| formula | system | functional | remark | log10(A / s⁻¹) for the reaction from the adsorbed state at 250 °C | log10[k(250 °C)/s⁻¹] for the adsorbed precursor state reacting |
|---|---|---|---|---|---|
| amorphous SiO2 with 4.1 OH per nm² | reaction CoCp(CO)2 → Co(C5H5)(CO)* + CO (CoCp(CO)2 = dicarbonyl(cyclopentadienyl)cobalt) at a full inhibitor layer of bis(dimethylamino)dimethylsilane (bound by SiMe2(NMe2)2 + H* → SiC4H12N* + C2H7N; 2.1 per nm²), less one molecule per cell,, 1.45 nm² cell, gas at 10 Pa | transition-state theory on r2SCAN+rVV10 | not checked against measurements; one patch of a glass that a learned potential made; the reference layer relaxed to a lower form; the slab has a lower form; with estimated vibrations | 13.1 | -7.2 |
| bare W(110) surface | reaction Hf(NMe2)4 → Hf(NMe2)3* + NMe2* (Hf(NMe2)4 = tetrakis(dimethylamido)hafnium) at a full inhibitor layer of 1-hexene (bound by BuCHCH2 → C6H11* + ½ H2; 3.4 per nm²), less one molecule per cell,, 1.48 nm² surface unit cell, gas-phase pressure of 10 Pa | transition-state theory on r2SCAN+rVV10 | not checked against measurements; with estimated vibrations | 8.2 | -9.4 |
| Mo(110) with a (2×1) array of threefold-coordinated O adatoms at a coverage of 0.5 ML | reaction MoO2Cl2 → MoO2Cl* + Cl*, 1.12 nm² surface unit cell, gas-phase pressure of 10 Pa | transition-state theory on r2SCAN+rVV10 | this method missed its lab check on sticking probabilities; a bond of the adsorbed molecule is much longer than in the gas; a lower path may exist; its electronic state is in doubt; other bonds change too; the path was followed in a higher electronic state | 13.3 | 11.0 |
| bare Ru(0001) | reaction Ru(tmm)(CO)3 → C7H5O3Ru* + H* (by C-H scission; Ru(tmm)(CO)3 = tricarbonyl(trimethylenemethane)ruthenium) at a full inhibitor layer of phenol (bound by phenol → C6H5O* + ½ H2; 2.5 per nm²), 1.57 nm² cell, gas at 10 Pa | transition-state theory on r2SCAN+rVV10 | not checked against measurements; with estimated vibrations | 12.5 | -6.9 |